r²SCAN run on W5IrC4 [P-6m2] finished: reflectivity at 58.4 nm (TDDFT) = 37.9 %, reflectivity at 30.4 nm (TDDFT) = 0.62 %, 1/α at 58.4 nm (TDDFT) = 4.8 nm, 1/α at 30.4 nm (TDDFT) = 16.1 nm
HSEsol run on monoclinic TlGa₃Al₄I₁₆ [P2, no. 3] finished: calculated min. direct gap = 3.77 eV, crystallographic density D_x = 4.49 g cm⁻³, formation energy with respect to competing phases = 3 meV per atom
r2SCAN+rVV10, from the optical spectrum run on rhombohedral Ca₂Y₄Te₅Cl₂ [R3̄m, no. 166] finished: intraband plasma frequency = 3.08 eV
GGA-PBEsol run on cubic TiW [Fd3̄m, no. 227], (331)-oriented surface finished: vacuum work function = 4.02 eV
DD-r2SCANH with spin-orbit coupling run on trigonal BaMg₂Sb₂ [P3̄m1, no. 164] finished: calculated E_g = 1.43 eV
r²SCAN run on anatase HfO₂ [I4₁/amd, no. 141] finished: enthalpy of formation = -3.77 eV atom⁻¹; vs measured: HfO2 (phase not stated): formation enthalpy = -1113.7 kJ/mol
r2SCAN+rVV10 run on monoclinic SrCa₃Al₂Ge₂O₁₂ [Pm, no. 6], (011)-oriented surface finished: γ_surf = 1.43 J m-2
r²SCAN run on Y2Pt2O7 [Fd-3m], temperature: 300 finished: κ_L along the highest-κ direction at 300 K (r2SCAN, BTE) = 20.99 W/m-K, mean κ_lat at 300 K with no phonon–isotope scattering (r2SCAN phonon BTE) = 21.03 W/m-K, four-phonon scattering fraction for heat-carrying modes at 300 K from the Boltzmann transport equation with r2SCAN = 4.0 %, Λ at κ_cum/κ_L = 0.5 (r2SCAN phonon BTE, 300 K) = 196.6 nm, lattice contribution to the thermal conductivity along a at 300 K (Boltzmann transport, r2SCAN functional) = 20.99 W/m-K, r2SCAN lattice thermal conductivity κ_L in the b direction at 300 K from the phonon Boltzmann equation = 20.99 W/m-K